With BEEF-vdW, we obtain for a thin film exposing the (001) face of Au₅Zn₂Ga₂ (slab thickness of about 10 Å, indexed in the ordered cell, Au atoms nearest the surface replaced with Pt) a calculated band gap of 0.0 eV.
Calculations on the (110) surface of YRhPdZn (F-43m) (9.1 Å film) with GGA-PBEsol yield a calculated band gap of 0.0 eV.
With r²SCAN, we obtain for the (100) surface of ZrPd2Au (I4/mmm) (8.1 Å film) a calculated band gap of 0.0 eV.
Calculations on Ba₂Ti₂PN₃ (#74) with DFT-LDA yield a calculated band gap of 0.0 eV.